DFT results

parallel-plate capacitor of wurtzite-type Al$_{0.67}$Sc$_{0.33}$N(0001) with both Cu(111) plates grounded, 8 cation planes thick, ordered alloy with zigzag chains of the rarer cation, fcc Cu strained to fit the film, abrupt single-domain model; r²SCAN+rVV10 (remark: this method missed its lab check; includes any change in the interface's bonding); electron barrier with polarization pointing away from the electrode minus that with it pointing toward the electrode: 0.28 eV; thick-film-scaled change in the interfacial barrier E$_{C}$ − E$_{F}$ on ferroelectric switching (P away from minus toward the electrode): 0.29 eV; effective electrode screening length (λ$_{eff}$): 0.012 angstrom
parallel-plate capacitor of wurtzite-type Al$_{0.67}$Sc$_{0.33}$N(0001) with both Pt(111) plates grounded, 8 cation planes thick, ordered alloy with zigzag chains of the rarer cation, fcc Pt strained to fit the film, single domain, with 1 N added for each outermost cation at its top interface, at the top electrode; PBEsol on r²SCAN+rVV10 geometries (remark: the same calculation in r2SCAN+rVV10 missed its lab check; an interface reacted; includes any change in the interface's bonding); electron barrier with polarization pointing away from the electrode minus that with it pointing toward the electrode: 0.44 eV
short-circuited CoAl(001)/AlN(0001)/CoAl(001) capacitor with a wurtzite film and Co-terminated electrodes, 8 cation planes thick, CsCl-type CoAl strained to fit the film, abrupt single-domain model; spin-polarized r²SCAN+rVV10 on geometries relaxed without spin (remark: the same calculation in r2SCAN+rVV10 missed its lab check; includes any change in the interface's bonding); electron barrier with polarization pointing away from the electrode minus that with it pointing toward the electrode: 0.53 eV
ferroelectric Pca2_1 Hf$_{0.5}$Zr$_{0.5}$O$_{2}$(111) film sandwiched between Ru(0001) electrodes under short-circuit conditions, 10 cation planes thick, ordered alloy, hcp Ru strained to fit the film, abrupt single-domain model, polarization counted from cubic fluorite; RPBE on r²SCAN+rVV10 geometries (remark: the same calculation in r2SCAN+rVV10 missed its lab check; includes any change in the interface's bonding); electron barrier with polarization pointing away from the electrode minus that with it pointing toward the electrode: -0.21 eV